First-principles data

[LAK on r²SCAN geometries] amorphous InGaZnO4 (cooled at 3 K/ps), Ga atom (bonded to 4 O; to 5 O without the defect; 2.73 Å from the defect) at interstitial H (charge -1; as H on metal; nearest metals In at 1.7 Å, Zn at 2.5 Å, Ga at 2.7 Å, Ga at 2.7 Å and Ga at 3.6 Å) (remark: such values missed their lab check; a learned potential made the glass; usually not the lowest form at this charge; includes a lasting rearrangement of the glass; the sign means little, as η is near 1): gallium-71 quadrupolar coupling C_Q = 11.4 MHz